Calculated properties

PBEsol ΔSCF on r2SCAN+rVV10 geometries run on clean (10-10) surface of wurtzite ZnO, C atom (in C9H24HfN3; bonded to 3 H and N; one of 3 alike) of the adsorbed product of the step Hf(NEtMe)4 → Hf(NEtMe)3* + NEtMe*, adsorbate coverage of 0.75 per nm² (remark: not checked against measurements; the product may have lower forms) finished: C 1s core-level shift relative to C bonded to 3 H and one N in gas-phase Hf(NEtMe)4 = -0.03 eV
HSE06 on r2SCAN geometries run on amorphous InGaZnO4, O atom (bonded to 1 In and 2 Ga; 2.17 Å from the defect) at interstitial H (charge -1; as a hydroxyl; nearest metals Ga at 2.2 Å, Zn at 2.4 Å, Ga at 2.4 Å, In at 2.9 Å and Ga at 3.0 Å) (remark: such values missed their lab check; a learned potential made the glass; metals trap two of the electrons, and in HSE06 such forms are almost never as stable as charge +1; includes a lasting rearrangement of the glass) finished: ¹⁷O QCC (C_Q) = 6.23 MHz
r2SCAN meta-GGA run on polar orthorhombic (Pca21) ZrO2 with Ge on 6.25% of the cation sites, -1% biaxially strained (111) film, disorder represented by a single Zr30Ge2O64 SQS, concerted polarization flip via Pbcm as the oxygens pass between cations from one side of their plane to the other (remark: not checked against measurements) finished: transition-state energy for polarization switching, relative to the initial polar state = 151.7 meV per formula unit, energy offset of the reversed-polarization state from the starting state, without dopant migration = -5.2 meV per formula unit, ferroelectric polarization Ps along c, half of the total reversal 2P_s = 78.3 μC cm⁻²
rev-vdW-DF2 run on 2-atom Ta cluster on a free-standing MoS2 monolayer with 1/16 of the top-layer S atoms removed, no reaction with the surface (remark: the same calculation in r2SCAN+rVV10 missed its lab check; only one of the forms has an atom in the vacancy; rests on an intact structure that is metastable against reacting with the surface; the program warned about an electronic state; the flat form isn't level) finished: energy of the heaped or upright form less the flat-lying form = 4.27 eV
r2SCAN meta-GGA run on ruthenium atom replacing rhodium at the Σ3 [1-10](111) symmetric tilt grain boundary in RhAl of CsCl type, solute concentration at the boundary of 1 atom/0.61 nm² (remark: not checked against measurements) finished: segregation energy at the most stable site, relative to a substitutional site in bulk RhAl (negative = favorable segregation) = 0.28 eV
transition-state theory on CCSD(T)//PBE0-D3(BJ) run on gas-phase reaction MoO2(NMe2)2 → MoO2H(NMe2) + MeN=CH2 (remark: not checked against measurements) finished: log10 of the first-order rate coefficient at the high-pressure limit, in s⁻¹, at 200 °C = -8.6, log10 of the first-order rate coefficient at the high-pressure limit, in s⁻¹, at 300 °C = -4.8, log10 of the first-order rate coefficient at the high-pressure limit, in s⁻¹, at 400 °C = -2.1
HSE06 (partly with r2SCAN force constants) + T-matrix and Boltzmann transport run on zinc-blende GaAs (space group F-43m), Nb on Ga's site, neutral, 2 unpaired electrons (remark: the same calculation in r2SCAN missed its lab check; leaves out scattering by the defect's spin or reorientation; from a small supercell, whose images affect the defect strongly) finished: threshold defect concentration (10% decrease in lattice thermal conductivity κ_lat, 300 K) = 2e+19 cm⁻³, threshold defect concentration (50% decrease in lattice thermal conductivity κ_lat, 300 K) = 3.5e+20 cm⁻³
ωB97M-V/SMD//B3LYP-D4 with 12 explicit outer waters run on aqueous [Co(C2F3O2)(H2O)5]⁺, octahedral, quartet, ligand bound by 1 carboxyl O; ligand, in any protonation state: trifluoroacetate finished: total IAO charge of the explicit outer hydration shell = 0.28 e
r2SCAN+rVV10 run on clean (110) surface of RuAl, surface Ru atom (bonded to 6 Al and 4 Ru, and to 2 C of the adsorbate; 0.2 Å above the adsorbate-free surface's top heavy atom) beside intact adsorbed thiophene, adsorbate coverage of 1.00 per nm² (remark: at best metastable, as a reacted form is lower) finished: distance from Ru to its nearest bonded Al neighbour = 2.55 Å, distance from Ru to its farthest bonded Al neighbor = 2.73 Å, minimum Ru–Ru bond length = 3.00 Å, largest bonded Ru–Ru distance = 3.11 Å, shortest Ru(surface)–C(adsorbate) bond length = 2.17 Å, largest Ru(surface)–C(adsorbate) bond distance = 2.31 Å
rev-vdW-DF2//r2SCAN+rVV10 run on β-Si3N4(0001) (NH2: 6.0/nm², NH: 6.0/nm²), reaction N-SiH3* + N → N-SiH2* + NH (hydrogen abstraction by a radical; following N-H* + SiH3(NiPr2) → N-SiH3* + HNiPr2; the grafted Si is bonded to one NH of the surface), computational cell spanning 1.50 nm^2 (remark: not checked against measurements) finished: forward barrier from the adsorbed state = 0.24 eV, energy of the transition state with respect to the infinitely separated reactants = 0.09 eV, back-reaction barrier from the surface-bound products = 0.19 eV, overall kinetic barrier (largest E_later − E_earlier over all pairs of states, counting desorption) = 0.29 eV
r2SCAN on r2SCAN+rVV10 geometries run on hydrogenated amorphous SiC with 42 atomic percent hydrogen (simulated as Si40C44H60), one He atom (remark: not checked against measurements; the glass is a bond-switching model) finished: dissolution energy at the most favourable site (referenced to the free gas, negative for binding, 5-cell median) = 0.04 eV
PBE0-D3(BJ) run on gas-phase reaction SnF4(PMe3) → SnF4 + PMe3 (remark: not checked against measurements) finished: bond strength as the dissociation enthalpy at T = 298 K = 140.0 kJ mol⁻¹, ΔS(298 K, 1 bar) for the reaction = 151 J/(mol K)
rev-vdW-DF2 run on substitutional Sn at a lattice site 2.3 Å below the stepped Mo(321) surface finished: Sn height above the topmost atoms of the clean surface = -2.32 Å, off-site displacement of Sn = 0.03 Å, distance from the tin atom to its nearest molybdenum neighbor = 2.77 Å, atoms-in-molecules (AIM) charge of tin = -0.01 e, maximum displacement of the host atoms = 0.30 Å
CCSD(T)//ωB97X-D3(BJ) run on the gas-phase dissociation OEt → C2H5 + O, parent molecule: ethoxyl radical (remark: not checked against measurements; a structure keeps a stray imaginary mode) finished: D_0 = 3.88 eV
ωB97X-D3(BJ) run on gaseous RuBr2(CO)2⁺, doublet, cation of: dibromodicarbonylruthenium (remark: a ground state's spin is unsure) finished: Hirshfeld charge on Ru = 0.54 e, q_Hirshfeld per Br atom = 0.05 e, net charge on each carbonyl ligand from Hirshfeld population analysis = 0.18 e, Hirshfeld spin population on the Ru atom = 0.38, Hirshfeld Nα − Nβ for each Br atom = 0.32, Hirshfeld-integrated spin density on each CO fragment = -0.01
ωB97M-V//r2SCAN+rVV10 run on α-cristobalite SiO2(101) terminated by 4.9 non-geminal single silanol groups per nm², reaction O-H* + SiMe3(OMe) + MeNH2 → O-SiMe3* + MeOH + MeNH2 (first ligand exchange), 1.63 nm² simulation cell (remark: r2SCAN+rVV10 missed its lab check on barriers; the saddle may be that of another motion) finished: Ea (relative to the adsorbed state) = 1.18 eV, TS energy vs. separated reactants = -0.42 eV, reverse barrier height with respect to the products in their adsorbed state = 1.09 eV, overall kinetic barrier for reaction and desorption (largest cumulative climb between any state and a later one) = 1.34 eV
r2SCAN+rVV10//rev-vdW-DF2 run on elementary step SiClF* → SiCl* + F* at the Ni/Si-terminated (111) surface of NiSi (remark: not checked against measurements) finished: reaction energy with each species adsorbed separately = -0.97 eV
transition-state theory on r2SCAN+rVV10 run on bare Cu(111), tetrakis(dimethylamido)hafnium adsorbed on a full inhibitor layer of butanethiol (bound by BuSH → C4H9S* + ½ H2; 6.1 per nm²), 1.48 nm² cell, gas at 10 Pa (remark: not checked against measurements; with estimated vibrations) finished: log10 of the equilibrium fractional coverage by the intact molecule at 250 °C, ignoring reactions = -11.5
r2SCAN+rVV10 run on the CsCl-type NiAl(110) / one sheet of 2H-MoS2 / CsCl-type NiAl(110) junction, listed from the bottom up, matched at 9:12:9 surface cells, strained by up to 1.7%, each crystal's close-packed rows turned from the last one's by 14° then 14°, taking the sheet's zigzag rows (remark: an idealized interface) finished: interlayer spacing (between the 2H-MoS2 and the upper NiAl) = 2.37 Å, shortest S-Al distance (between the 2H-MoS2 and the upper NiAl) = 2.46 Å, shortest S-Ni distance (between the 2H-MoS2 and the upper NiAl) = 2.24 Å
r2SCAN+rVV10 run on hydroxylated m-HfO2(001) at a bridging OH coverage of 7.6 nm⁻², surface O atom (bonded to 2 Hf, and to Hf of the adsorbate; 0.1 Å below the adsorbate-free surface's top heavy atom) beside reacted Hf(NMe2)4 (turned into C8H25HfN4 (with H from the slab, on Hf and O)), adsorbate coverage of 0.95 per nm² (remark: other products may be lower) finished: distance from O to its nearest bonded Hf neighbour = 2.08 Å, distance from O to its farthest bonded Hf neighbor = 2.09 Å, length of the O-Hf bond to the adsorbed species = 2.14 Å
r2SCAN-D4//ωB97X-D3(BJ) run on gas-phase dissociative electron attachment e⁻ + TiCl3(SMe) → TiCl2(SMe)⁻ + Cl (remark: not checked against measurements) finished: thermodynamic threshold energy at 0 K = 2.65 eV
RPBE run on hexagonal silicon carbide (SiC) (space group P6_3mc, No. 186), 4H phase, isotropic in-plane tensile strain in (0001), relaxed along the plane normal finished: mean in-plane Cauchy stress at a biaxial strain of 24% = 42.0 GPa
RPBE on r2SCAN+rVV10 geometries run on shorted capacitor of polar (Pca21) Hf0.5Zr0.5O2 (001) on W(110) and under Mo(110), 8 cation planes thick, ordered alloy, bcc W and bcc Mo strained to fit the film, abrupt single-domain model, polarization counted from cubic fluorite, polarized away from the top interface (remark: the same calculation in HSE06 missed its lab check; sensitive to the k-mesh) finished: electron injection barrier at the electrode from which the polarization points away = 1.48 eV, n-type Schottky barrier with polarisation pointing towards the interface = 1.67 eV, depth of the valence-band maximum below the electrode Fermi level (P away from the interface) = 2.68 eV, hole barrier height for polarization directed toward the interface = 2.49 eV
r2SCAN on r2SCAN+rVV10 geometries run on Si in place of Zr at the 180° domain wall on (100) in polar orthorhombic (Pca21) ZrO2, with the tetragonal pattern kept and the polar layers in register, charge 0, defect at (0, 0, 0) of the non-polar parent's cell, one defect per 51 Å² of wall, wall moving with oxygen staying in its cation tetrahedron (remark: not checked against measurements; depends on the cell's width) finished: total barrier to moving the same area of domain wall with no defect present = 0.182 eV